Q: What does GGA-PBEsol give for a 2D sheet of HfTi2Se6 (on the lattice of HfZr2Se6)?
A: The mean NN distance is 2.594 angstrom, the separation of the outermost nuclei along the surface normal is 2.955 angstrom and the mean distance between the titanium site and the 6 closest atoms is 2.585 angstrom.

Task: estimate the LDA result for Hg3Sb (Pm-3m) (on the lattice of In3Sb).
Answer: mean NN distance 3.288 angstrom and mean distance between the mercury site and the 12 closest atoms 3.288 angstrom

Task: estimate the GGA-PBEsol result for c-hafnium oxide (remark: doubtful).
Answer: mean NN distance 2.174 angstrom, cell parameter a 5.020 angstrom and mean distance between the hafnium site and the 8 closest atoms 2.174 angstrom
Measurements on it find a = 5.12 Å (fluorite).

Q: What does r²SCAN give for monoclinic AuCu2Sn3 (Cm) (+1.5% biaxial strain in the (001) plane, other dimensions held)?
A: The mean NN distance is 2.637 angstrom, the minimum first-shell distance around Cu is 2.521 angstrom and the longest Cu bond length in the first coordination shell is 2.897 angstrom.

Task: estimate the LDA result for trigonal ScIn4GaN6 (P3m1) (+1.5% biaxial strain in the (0001) plane, other dimensions held).
Answer: mean NN distance 2.089 angstrom, minimum first-shell distance around In 2.141 angstrom and longest In bond length in the first coordination shell 2.188 angstrom

Task: estimate the GGA-PBEsol result for Pb4C3Ge (Amm2) (+2% uniaxial strain along [001], other dimensions held).
Answer: mean NN distance 2.367 angstrom, minimum first-shell distance around Ge 2.616 angstrom and longest Ge bond length in the first coordination shell 2.623 angstrom

Task: estimate the GGA-PBEsol result for cubic Cs2AuGaCl6 (Fm-3m) (on the lattice of Rb2AuGaCl6).
Answer: mean NN distance 2.650 angstrom and mean distance between the cesium site and the 12 closest atoms 3.555 angstrom

Task: estimate the GGA-PBEsol result for orthorhombic ordered GaP0.25As0.75 (Amm2) (on the lattice of In4PAs3).
Answer: mean NN distance 2.585 angstrom and mean distance between the gallium site and the 4 closest atoms 2.614 angstrom